{"compound": "Al2Sc", "space_group": "Fd-3m", "system": "free-standing (111) nanofilm (thickness 1.96 nm), slab of 17 atomic planes cleaved to leave Al 1.64 Å above the underlying Sc plane on each face, conduction along [10-1] at 300 K", "method": "PBEsol on rescaled r2SCAN geometries", "remark": "not checked against measurements", "Sharvin conductance per unit width [G₀/nm]": 10.7, "Sharvin conductance per unit area [×10¹⁵ S/m²]": 0.425, "conductance per unit cross section relative to bulk in the ballistic limit": 0.781, "ratio of electrical conductivity to that of the bulk for a common constant relaxation time": 0.657}
{"compound": "the reaction 13/5 Ti5Si3(s) + SiH3Cl(g) → 11/5 Ti5Si4(s) + 1/2 TiCl2(s) + 3/2 TiH2(s)", "method": "r2SCAN+rVV10//rev-vdW-DF2", "remark": "not checked against measurements", "electronic energy change of the reaction, ΔE [eV]": -3.33, "free energy of reaction, ΔGr, at 200 °C and a partial pressure of 1 bar for each gas [eV]": -2.18, "free energy of reaction, ΔGr, at 300 °C and a partial pressure of 1 bar for each gas [eV]": -1.96, "free energy of reaction, ΔGr, at 400 °C and a partial pressure of 1 bar for each gas [eV]": -1.73}
{"compound": "amorphous ternary oxide containing indium and zinc in a mole ratio of 1 to 1", "system": "O atom (bonded to 4 In; 3.99 Å from the defect) at interstitial H (charge +1; as a hydroxyl; nearest metals Zn at 2.2 Å, In at 2.6 Å, In at 2.7 Å, In at 2.7 Å and In at 2.9 Å)", "method": "DFT (r2SCAN)", "remark": "not checked against measurements; a learned potential made the glass; without the cell's charged background, about 0.2 eV higher per unit of positive charge; with the core hole its sign may differ", "O 1s BE shift (initial state only) vs. mean O BE of the defect-free film [eV]": -0.46, "O 1s BE shift (initial state only, same atom, defective minus pristine) [eV]": -0.03}
{"compound": "β-Si3N4", "space_group": "P63/m", "system": "nearest-neighbor Mg_Si–Si_N pair, charge -1, on the N site with 3 Si at 1.73 Å, atom: Si with 2 N at 2.11 to 2.71 Å, 2 Si at 2.18 to 2.19 Å and 1 Mg at 2.50 Å, part of the defect", "method": "DFT (r2SCAN)", "ground-state partial charge on silicon from Bader analysis [e]": 1.06, "change in Si Bader charge relative to the perfect crystal [e]": -2.02}
{"compound": "Ge(110) surface with its remaining dangling bonds terminated by H", "system": "reaction InCl3(g) → InCl2* + Cl* (dissociative adsorption) at two bonded surface atoms (bare Ge and bare Ge), 1.36 nm² supercell", "method": "RPBE//r2SCAN+rVV10", "remark": "not checked against measurements", "precursor-state adsorption energy before reaction (negative = bound) [eV]": -0.19, "reaction energy relative to the separated reactants [eV]": -1.16}
{"compound": "ScAl", "space_group": "Pm-3m", "system": "vacancy-mediated In diffusion, In substituting for Sc together with an Sc vacancy as the initial state, whose lowest-energy solute-vacancy complex places In on an Al site", "method": "PBEsol on r2SCAN geometries", "remark": "the same calculation in r2SCAN missed its lab check; the whole cell distorts, so it may depend on the cell's size; an upper bound", "activation energy for diffusion with a frozen-in vacancy concentration [eV]": 1.42}
{"compound": "SiH2I2* dissociation to SiHI2* and H* on the Co/Si-terminated CoSi(100) surface at a preadsorbed PF3 coverage of 4.3 nm⁻²", "system": "supercell area of 1.17 nm²", "method": "rev-vdW-DF2", "remark": "this method missed its lab check on clean surfaces' barriers", "forward activation barrier from the adsorbed reactant [eV]": 0.34, "ETS − E(separately adsorbed products) [eV]": 0.39, "ETS relative to the gas-phase reactant [eV]": -0.58}
{"compound": "one Se atom on free-standing monolayer h-BN with a four-atom hole (one N and its three neighbours) whose 6 rim atoms each carry one H", "method": "rev-vdW-DF2 on r2SCAN+rVV10 geometries", "remark": "r2SCAN+rVV10 missed the one such barrier measured; the atom probably desorbs more easily than it passes; partly strain, at r2SCAN+rVV10's lattice constant", "penetration barrier through the sheet from the landing site [eV]": 1.50}
{"compound": "amorphous indium gallium zinc oxide with an atomic ratio of In:Ga:Zn = 2:1:3", "system": "O atom (bonded to 2 In and 2 Zn; 3.36 Å from the defect) at an O vacancy holding one H (charge +1; as H on metal; the missing O was bonded to 1 Ga and 2 Zn; nearest metals Ga at 1.8 Å, Zn at 1.9 Å, Zn at 2.1 Å, Zn at 2.9 Å and Ga at 3.3 Å)", "method": "DFT (r2SCAN)", "remark": "not checked against measurements; a learned potential made the glass; without the cell's charged background, about 0.2 eV higher per unit of positive charge; with the core hole its sign may differ", "O 1s BE shift (initial state only) vs. mean O BE of the defect-free film [eV]": 0.45, "O 1s BE shift (initial state only, same atom, defective minus pristine) [eV]": 0.08}
{"compound": "monoclinic HfO2", "space_group": "P21/c", "system": "point defect P_O, O site with CN = 3, charge q = +1, P off-site after optimization, akin to a close interstitial–vacancy pair", "method": "r2SCAN + T-matrix", "remark": "not checked against measurements; the defect's scattering is probably a little low; a charged defect's resonance can depend on the cell's size; the host's anharmonic force constants fit less well than usual", "lowest phonon scattering resonance frequency (sharp or broad) from phase-shift analysis [THz]": 6.1}
{"compound": "clean (110) surface of In0.5Ga0.5As", "system": "O atom (bonded to Ru, and to As and In of the surface) of intact adsorbed RuO4, adsorbate coverage of 0.69 per nm²", "method": "r2SCAN on r2SCAN+rVV10 geometries", "remark": "the alloy is an ordered stand-in; a bond of the surface opens; less sure, as electrons probably drifted into a level that the hole pulls down", "O Bader charge (core-hole state, incl. hole charge) [e]": -0.69, "adsorbate Bader electron gain in the core-hole state (overstates charge transfer)": 0.60}
{"compound": "amorphous ternary oxide containing gallium and zinc in a mole ratio of 1 to 1", "system": "Ga atom (bonded to 4 O at 1.83 to 1.88 Å) (the 2nd highest in coupling of 3 such), quenched structure 6, no defects", "method": "HSE06 on r2SCAN geometries", "remark": "such values missed their lab check; a learned potential made the glass", "⁷¹Ga quadrupolar coupling constant C_Q [MHz]": -11.4}
{"compound": "interstitial H near the interface of ZrO2/SiO2 on Si(001)", "system": "2.7 Å into the amorphous SiO2 from interface 3, the second interface of SiO2 with ZrO2, bonded to 1 O at charge +1, bonded to 1 Si at charge -1, Fermi level at the VBM of Si, against H2 molecules", "method": "HISS", "remark": "one site in one model; not checked against measurements", "E^f (q = +1) [eV]": -0.33, "E^f (q = -1) [eV]": 1.55}
{"compound": "Si-O scission by HF with H3PO4 (aqueous, SiO2 modeled as the cluster Si(OH)F2-OSiH3)", "system": "explicit solvation by 3 extra waters, 1 molar etchant in preassociated form, associative channel", "method": "ωB97M-V/SMD//B3LYP-D4", "remark": "this method missed its lab check", "free energy of the hydrogen-transfer transition state TS2 with respect to the isolated reactants at 25 °C [kJ mol⁻¹]": 41.6, "free energy of intermediate 2 (an adduct) with respect to the isolated reactants at 25 °C [kJ mol⁻¹]": 35.4}
{"compound": "Si-Si bond breaking in SiHF-Si by F⁻/NH4⁺ in water, edge site, ten-atom Si cage with H termination, (100)-face cluster model", "system": "explicit solvation by 3 extra waters, 1 molar etchant in preassociated form, associative channel", "method": "ωB97M-V/SMD//B3LYP-D4", "remark": "this method missed its lab check", "Eel(product complex) − Eel(separated reactants) [kJ mol⁻¹]": -144.4}
{"compound": "an O vacancy with added 2 F near the interface of SiO2 on Si(001) (model 2)", "system": "0.8 Å into the Si from interface 1", "method": "DFT (r2SCAN)", "remark": "one site in one model; not checked against measurements", "energy of passivation with F2 molecules as the source or sink of atoms (EF midway between the Si VBM and CBM, negative if exothermic) [eV]": -7.53, "passivation reaction energy (negative if exothermic) from 2 HF, releasing H2 (Fermi level at mid-gap of Si) [eV]": -1.90}